At the DFT-r2SCAN level, a (112̄0)-oriented surface of Cs₆Pd₃C₄ (space group R3̄, no. 148) shows a surface formation energy of 0.24 J/m2.
According to DFT-r2SCAN, a (001)-oriented surface of MgAg₃ (space group I4/mmm, no. 139) has a surface formation energy of 1.01 J/m2.